Computed values

formula; space group; method; result
strontium gallium tin silicide Sr3Ga2SnSi; No. 44; r²SCAN; "ε_2 at 0.5 eV excluding the intraband (Drude) term 3.1; ε_2 at 0.75 eV excluding the intraband (Drude) term 4.4; ε_2 at 1 eV excluding the intraband (Drude) term 11; ε_2 at 1.25 eV excluding the intraband (Drude) term 11; ε_2 at 1.5 eV excluding the intraband (Drude) term 10; ε_2 at 2 eV excluding the intraband (Drude) term 13"
CaCdI4; C2/m; r2SCAN+rVV10 shifted to the HSE06 gap; "long-wavelength index of refraction 2.09; electronic contribution to the dielectric constant 4.37; optical constant n at 589 nm 2.18; birefringence Δn at long wavelengths 0.028; double refraction for 589 nm light 0.033; Abbe value 17"